According to r2SCAN+U, with Eu²⁺ and U = 5 eV, Eu2IrH6Cl (space group R-3m) (U: 5, valence: 2) has a r2SCAN+U energy of the highest occupied 4f state of 1.1 eV and a position of the lowest unoccupied 4f level (r2SCAN+U) of 11.5 eV.
At the r2SCAN+U, with Yb³⁺ and U = 5 eV level, tetragonal YbAl2O4Cl (space group P4/mmm, no. 123) (U: 5, valence: 3) shows a r2SCAN+U energy of the highest occupied 4f state of -3.3 eV and a position of the lowest unoccupied 4f level (r2SCAN+U) of 2.5 eV.
At the r2SCAN+U, with Eu³⁺ and U = 5 eV level, EuAsO4 (space group I41/amd) (U: 5, valence: 3) shows a r2SCAN+U energy of the highest occupied 4f state of -3.3 eV and a position of the lowest unoccupied 4f level (r2SCAN+U) of 2.5 eV.
At the r2SCAN+U, with Eu²⁺ and U = 5 eV level, tetragonal Eu2WO2N2 (space group I4/mmm, no. 139) (U: 5, valence: 2) shows a r2SCAN+U energy of the highest occupied 4f state of -0.6 eV and a position of the lowest unoccupied 4f level (r2SCAN+U) of 9.8 eV.
According to r2SCAN+U, with Eu³⁺ and U = 5 eV, triclinic Eu2HBO5 (space group P1, no. 1) (U: 5, valence: 3) has a r2SCAN+U energy of the highest occupied 4f state of -3.4 eV and a position of the lowest unoccupied 4f level (r2SCAN+U) of 2.4 eV.
At the r2SCAN+U, with Yb³⁺ and U = 3 eV level, LiYbF4 (space group I41/a) (U: 3, valence: 3) shows a r2SCAN+U energy of the highest occupied 4f state of -0.2 eV and a position of the lowest unoccupied 4f level (r2SCAN+U) of 3.7 eV.
At the r2SCAN+U, with Eu³⁺ and U = 5 eV level, monoclinic EuSbO4 (space group P2/c, no. 13) (U: 5, valence: 3) shows a r2SCAN+U energy of the highest occupied 4f state of -3.4 eV and a position of the lowest unoccupied 4f level (r2SCAN+U) of 2.4 eV.
According to r2SCAN+U, with Eu²⁺ and U = 5 eV, rhombohedral CaEu4N3 (space group R3m, no. 160) (U: 5, valence: 2) has a r2SCAN+U energy of the highest occupied 4f state of -0.7 eV and a position of the lowest unoccupied 4f level (r2SCAN+U) of 8.6 eV.